ZnCu2 (space group I4/mmm, no. 139), +2% biaxial strain in the (001) plane; r²SCAN; DOS within ~0.2 eV of E_F 0.279 states/eV per atom; avg. Fermi velocity v_F 12.15 10⁵ m/s; mean biaxial stress (tension positive) 0.529 GPa
CdCl2 (space group R-3m), +1.5% biaxial strain in the (0001) plane; LDA; strain energy 2.281 meV/atom; mean biaxial stress (tension positive) 1.060 GPa